Computed values

According to r²SCAN, NiPdScZn (F-43m, cubic) has a formation energy of -0.58 eV per atom.